Simulation summary

According to DFT (PBEsol), Al7CuNb2Ta (space group Cm) (remark: doubtful: the average over energy may be far from the value at the Fermi level itself, and can even change the other way) has an electronic DOS in a window of about ±0.4 eV centered on the Fermi energy of 0.402 states/eV per atom. According to CHGNet 0.3.0 (machine-learned potential), ordered BaTi0.5Zr0.5O3 (space group P4/mmm) (at 3 GPa) has an average volume per atom of 14.0 Å³/atom.